First-principles data

DFT-PBE predicts that GaScAs2 [R3m] has a formation energy of -0.5 eV/atom.
DFT-PBE predicts that WC-type CTa has a density of states within about 0.4 eV of the Fermi level of 0.756 states/eV per atom.
r²SCAN+rVV10 predicts that NiPd2PtSi4 [Pm, no. 6] (periodic 1/1 multilayer) (remark: doubtful: it includes the strain energy of another functional's geometry) has a formation energy of -0.5 eV/atom.
DFT-r2SCAN gives Co2Pd2BiSbAs2 [Pmm2] (1 + 1 superlattice) a density of states within about 0.4 eV of the Fermi level of 0.641 states/eV per atom.
PET-OMAD-S (machine-learned potential) predicts that Be2Ge2NbY [P-3m1, no. 164] has a shear modulus (Hill average) of 104.9 GPa, a Young's modulus (Hill average) of 246.7 GPa, an elastic constant C11 of 276.4 GPa, an elastic constant C12 of 66.96 GPa, an elastic constant C13 of 59.81 GPa and an elastic constant C33 of 222.1 GPa.
DFT-HSE06 gives a sheet of ordered InSe0.5S0.5 (bilayer, 180° twist, Se above a hollow site) (remark: doubtful) an electron affinity of 4.5 eV.
revPBE+D3(BJ) predicts that Cd4S3Se3Zn2 [Pc, no. 7] (periodic 2/2 multilayer) has a mean electron effective mass of 0.11 m_e.
DFT-PBEsol predicts that CaAlIn [Imma] (1 + 1 superlattice) has a volume of 23 Å³/atom.